Task: estimate the TASK result for oxygen vacancy with incorporated fluorine near the interface between amorphous Al2O3 and the amorphous SiO2 beneath it (distance from interface 1 into the amorphous Al2O3: 0.6 Å) (remark: one site in one model; shallow levels aren't counted; includes a wider rearrangement of the stack).
Answer: stable charge with the Fermi level at the VBM of amorphous Al2O3 1 e and stable charge with the Fermi level at the CBM of amorphous Al2O3 -1 e